* Ca3Pd2Au [Cmmm]: r²SCAN+SOC atomic volume 22.1 Å^3/atom
* Al5CuZr2 [Pbam], Hf at the Zr position (Hf_Zr), 1-in-8 replacement: HSE06 near-Fermi-level density of states (DOS, window half-width ≈ 0.4 eV) 0.213 states/eV per atom
* In5AgCa2 [I4/mmm]: r²SCAN+SOC near-Fermi-level density of states (DOS, window half-width ≈ 0.4 eV) 0.438 states/eV per atom
* In2Ni3PdZr2 [P-4m2], Hf at the Zr position (Hf_Zr), 1-in-8 replacement: r²SCAN lattice parameter a 4.476 angstrom, unit-cell parameter c 6.398 angstrom, average of the 14 shortest interatomic distances from the doping site 2.921 angstrom, change in average atomic volume -0.206 %
* Ga3B2P3Sb2 [R3m], Al at the Ga position (Al_Ga) (next to 3 P), dopant: Al, 16.7%: MS-B86bl near-Fermi-level density of states (DOS, window half-width ≈ 0.4 eV) 0.124 states/eV per atom
* ZrY5Sb6 [C2/m], (010) face, d_slab = 6.4 Å: PET-MAD-S 1.6 (machine-learned potential) surface energy 1.17 J/m2
* HgCd2MgTe4 [P3m1], (11-20) face, d_slab = 11.5 Å: PBEsol VBM depth below vacuum 5.32 eV
* NaK2I3 [Immm], (100) face, d_slab = 4.8 Å: HSE06 surface energy 0.13 J/m2
* Ga5In2As6Sb [Imm2], neutral As-site vacancy (V_As) (site 6 of 6), relative to the pure elements, supercell of 28 atoms: r²SCAN E_form 3.03 eV
* LaInO3 (lanthanum indium oxide) [P2_1/m], neutral La-site vacancy (V_La), relative to the pure elements, supercell of 30 atoms: r²SCAN E_form 14.26 eV
* InLiFr2Cl6 [Fm-3m], neutral Cl-site vacancy (V_Cl), 30-atom supercell: r²SCAN average nearest-neighbor outward relaxation at the defect site 0.152 angstrom, max. displacement of host atoms 0.354 angstrom
* Mo3IrPt2 [P2/m]: r²SCAN+D3(BJ) near-Fermi-level density of states (DOS, window half-width ≈ 0.4 eV) 0.543 states/eV per atom
* BiRuPb2O6, slab model of the (001) surface, roughly 8 angstroms thick, using the ordered phase's crystallographic axes, outermost lead atoms replaced by strontium: HISS CBM depth below vacuum 1.99 eV
* Pt2Ga2Al [P-3m1], (0001) surface, 10.3 Å film: r²SCAN+SOC near-Fermi-level density of states (DOS, window half-width ≈ 0.2 eV) 0.186 states/eV per atom
* ZnTe (zinc telluride) [P6_422], W at the Zn position (W_Zn), 1-in-12 replacement: r²SCAN+D3(BJ)-ATM total magnetic moment per cell 4 Bohr magnetons, maximum local spin moment 2.692 Bohr magnetons
* TiWHf2C4 [R3m], (11-20) face, d_slab = 6.3 Å: PBEsol near-Fermi-level density of states (DOS, window half-width ≈ 0.2 eV) 0.407 states/eV per atom
* GaAl5Se6 [Cm]: rev-vdW-DF2 atomic volume 25.0 Å^3/atom
* RhNb [Pmma], Cr at the Nb position (Cr_Nb) (site 1 of 2), 1-in-12 replacement: r²SCAN+rVV10 (remark: doubtful: it includes the strain energy of another functional's geometry) substitutional energy 0.66 eV
* Sr2NaKBr6 [R3]: PET-OMAD-S (machine-learned potential) VRH shear modulus G 5.98 GPa, VRH-averaged elastic modulus E 16.16 GPa, second-order elastic constant C11 26.95 GPa, second-order elastic constant C12 15.34 GPa, second-order elastic constant C13 14.71 GPa, second-order elastic constant C33 21.17 GPa
* Cu3Si (tricopper silicide) [C2/m], Bi at the Si position (Bi_Si), 1-in-8 replacement: r²SCAN+D3(BJ) near-Fermi-level density of states (DOS, window half-width ≈ 0.4 eV) 0.286 states/eV per atom
* InNiRhZr [F-43m], Cd at the In position (Cd_In), 1-in-8 replacement: HSE06 (remark: doubtful: it includes the strain energy of another functional's geometry) substitutional energy 0.67 eV
* AlGa5N6 [Pmm2]: DD-r²SCANH calculated largest gap near E_F 3.887 eV, calculated ε(lowest unoccupied) − ε(highest occupied) 3.887 eV
* Ni2PdB [Cmcm]: HSE12s (remark: doubtful: it relaxed to a cell whose proportions differ from the given one's by over 8%) near-Fermi-level density of states (DOS, window half-width ≈ 0.4 eV) 0.326 states/eV per atom
* WMg3N3 [Cmcm], (001) face, d_slab = 8.9 Å: PBEsol work function φ 3.33 eV